formula & space group & case & functional & calculated smallest direct gap [eV] \\
\hline
monoclinic C2N2O6S2 & C2/c, no. 15 & P = 6 GPa & HSE06+D3(BJ) & 5.286 \\